amorphous InGaZnO4 of low density (5.24 g/cm³), O atom (bonded to 1 In and 2 Ga; 3.23 Å from the defect) at interstitial H (charge -1; as H on metal; nearest metals In at 1.9 Å, In at 2.1 Å, Ga at 3.1 Å, Zn at 3.3 Å and Zn at 3.5 Å) / r2SCAN (remark: such values missed their lab check; a learned potential made the glass; usually not the lowest form at this charge) / ¹⁷O NMR quadrupolar coupling parameter C_Q 5.38 MHz / electric field gradient asymmetry parameter 0.80